DFT results

At the r2SCAN+rVV10 level, wurtzite-type GaN with calcium substituted on 16.7% and titanium on 16.7% of the cation sites ((0001) film at -2% biaxial strain, one quasi-random Ga32Ca8Ti8N48 cell) (remark: not checked against measurements) shows a longitudinal bulk acoustic wave velocity along the c axis, open circuit of 7.39 km/s.
According to DFT (r2SCAN), wurtzite AlN containing 16.7 at.% neodymium relative to total cations (stress-free, one quasi-random Al40Nd8N48 cell) has a longitudinal bulk acoustic wave velocity along the c axis, open circuit of 8.71 km/s.